## SrSb2 [P21/m], V_Sr[0], Sr-rich
r²SCAN+rVV10 results
ΔEf without atomic relaxation: 3.43 eV
change in net magnetic moment: 0.0 Bohr magnetons